Computed values

the reaction RhCl3* → RhCl2* + Cl* on Rh(111) precovered with 9.9 CO per nm², 1.01 nm² cell
functional: RPBE//rev-vdW-DF2
remark: the reactant is unbound in this method, so this means little; the top lies below the separated reactants or products
intrinsic activation energy of the surface step, from the adsorbed reactant: -0.22 eV

amorphous In-Ga-Zn-O (In:Ga:Zn = 2:3:1), melt-quench model no. 8, without defects
functional: HSE06 ΔSCF on r2SCAN geometries
remark: such values missed their lab check; a learned potential made the glass
Δ(ΔBE) vs. crystalline In$_2$O$_3$ (mean O 1s BE minus mean In 3d BE): 0.19 eV
average O 1s − Ga 2p core-level binding energy difference minus that of crystalline β-Ga$_2$O$_3$: -0.14 eV
Δ(ΔBE) vs. crystalline ZnO (mean O 1s BE minus mean Zn 2p BE): -0.11 eV

Si(CH$_3$)$_3$(OC(CH$_3$)(CHC(CH$_3$)(O)))* → Si(CH$_3$)$_2$(OC(CH$_3$)(CHC(CH$_3$)(O)))* + CH$_3$* on the Cu(111) surface
functional: RPBE//rev-vdW-DF2
transition-state energy relative to the gas-phase reactant: 2.84 eV

InN (11-20) surface, otherwise clean, reaction NH3(g) + C2H5* → NH2* + C2H6(g) (exchange with a surface group; the molecule's H atom bonds to the surface group's C atom, and the rest of the molecule stays on the surface) at a surface In atom, H on an adjacent N, 1.40 nm² surface cell
functional: r2SCAN+rVV10
transition-state interatomic distance of the H–C bond made in the reaction: 1.30 Å
d(N–H) at the TS (bond cleaved): 1.47 Å
d(In–C) at the TS (bond cleaved): 2.42 Å
lower bound on the imaginary mode frequency at the first-order saddle point: 943 cm-1

reaction MoH2(EtCp)2* → MoH2(EtCp)* + (EtCp)* on Mo(110) precovered with 9.1 O per nm², surface cell area 1.75 nm²
functional: optB88-vdW//rev-vdW-DF2
remark: the same calculation in rev-vdW-DF2 missed its lab check on clean surfaces' barriers
transition-state energy relative to the gas-phase reactant: -3.20 eV
TS energy shift, covered minus clean surface, gas-referenced: 1.11 eV

RuSi [Pm-3m, no. 221], vacancy-assisted Rh migration, Ru-substitutional, in a pair with V_Ru, rich limits at Δμ$_i$ = 0 or zero vacancy formation energy, whichever is reached first, without other compounds
functional: r²SCAN
remark: this method missed its lab check; an upper bound; sensitive to the numerical settings; diffusion in real samples may be far faster
diffusion activation energy at the equilibrium vacancy concentration under Ru-rich conditions: 4.99 eV
diffusion activation energy at the equilibrium vacancy concentration under Si-rich conditions: 4.72 eV

N on O's site in amorphous Ga-Zn oxide (Ga:Zn = 1:1)
functional: HISS
remark: a learned potential made the glass; not checked against measurements, and a related check on crystals missed; a single hole may be bound too weakly
configurational standard deviation over sites of the effective U: 0.48 eV

[Hf(H$_3$SiO$_4$)(OH)$_5$]²⁻ + H$_4$SiO$_4$ ⇌ [Hf(H$_3$SiO$_4$)$_2$(OH)$_4$]²⁻ + H$_2$O in water, ligand, in any protonation state: silicate
functional: PBE0-D3(BJ)/SMD//B3LYP-D4 with 12 explicit outer waters
remark: not checked against measurements, and ωB97M-V/SMD's mean absolute error on binding constants is 2.5 log units
log10(K$_{eq}$) at T = 25 °C: 4.8

wurtzite AlN [P6$_3$mc, no. 186], N vacancy defect neighboring substitutional Hf on the Al site (VN–HfAl), spin magnetic moments of 1 and 2 μB in charge states +1 and 0, respectively
functional: HSE06 + one-dimensional multiphonon theory
remark: other routes probably dominate; such values missed their lab check badly, and real capture can be far faster
electron capture cross section by direct multiphonon emission at 300 K for the defect in charge state +1: 8.7e-22 cm²
electron capture cross section by direct multiphonon emission at 150 K for the defect in charge state +1: 5.5e-22 cm²
electron capture cross section by direct multiphonon emission at 450 K for the defect in charge state +1: 2.5e-21 cm²
electron trapping coefficient at 300 K via direct multiphonon emission, trap charge state +1 prior to capture: 1.8e-14 cm³/s
E$_σ$ for electron capture near 300 K, initial charge state q = +1: 0.05 eV

a shorted capacitor of polar (Pca21) Hf0.5Zr0.5O2 (001) between O-ended IrO2(100) electrodes, 8 cation planes thick, ordered alloy, rutile IrO2 strained to fit the film, abrupt single-domain model, polarization counted from cubic fluorite, with 1 O added for each outermost cation at its top interface, polarized toward the top interface, planes counted from the interface that the polarization points away from
functional: r2SCAN+rVV10
remark: not checked against measurements
local density of states at the Fermi energy in cation plane 7: 0.0056 per eV per cation
local density of states at the Fermi energy in cation plane 8: 0.046 per eV per cation

a-SiO$_2$ with 4.1 surface OH sites per nm², band of the rock of CH3 bonded to N (mixed with the rock of CH3 bonded to C; the higher in wavenumber of 2 such; 2 modes per cell) at the reacting site before the step (O)2Hf(NEtMe)2* + H2O → (O)2Hf(NEtMe)(OH)* + HNEtMe (earlier: Hf(NEtMe)4 binds at O-H and loses NEtMe as HNEtMe, then the grafted group loses NEtMe as HNEtMe to another O-H), cell area 1.5 nm²
functional: r2SCAN+rVV10
remark: one small patch, and a learned potential made the glass
participation of the named motion in the band: 34 %

amorphous In-Ga-Zn-O (In:Ga:Zn = 4:1:1), O atom (bonded to 2 In and 1 Ga; 2.48 Å from the defect) at an O vacancy (charge +2; the missing O was bonded to 2 In and 1 Ga; nearest metals Ga at 2.2 Å, In at 2.3 Å, In at 2.4 Å, Zn at 3.0 Å and In at 3.0 Å)
functional: LAK on r2SCAN geometries
remark: such values missed their lab check; a learned potential made the glass; includes a lasting rearrangement of the glass
C_Q(¹⁷O): 4.56 MHz